Calculated properties

| crystal | space group | system | functional | calculated direct gap Eg,dir [eV] |
|---|---|---|---|---|
| MgCdPb2P4 | I-4 | - | HSE06 | 0.636 |
| NaAu2PSe4 | I222 | P = 1.5 GPa | evGW0@r2SCAN | 2.139 |
| LiH2PO3S | Cm | - | PBEsol | 4.434 |
| ScInN2 | P2/m | - | PBEsol | 1.600 |
| Al5P2As3 | Cm | - | HISS | 2.849 |
| CdPb3Se2STe | Cm | - | HSE06 | 2.057 |
| AgCdAsS4 | I-4 | same cell size and shape as AgZnAsS4 | GW (G0W0@r2SCAN) | 2.784 |
| K2PoI6 | I4/m | - | PBEsol0 | 3.252 |